Simulation summary

r2SCAN+rVV10 shifted to the HSE06 gap gives KCs₂Sb (P6₃/mmc, No. 194) a theoretical absorption onset energy minus bandgap of 0.38 eV, an optical absorption edge at 10 μm⁻¹ (direct transitions only) of 1.77 eV, a direct-transition absorption coefficient α(589 nm) of 55 per μm and an ideal solar conversion efficiency of a 0.5 micron thick PV cell without phonon-assisted absorption of 20.1 %.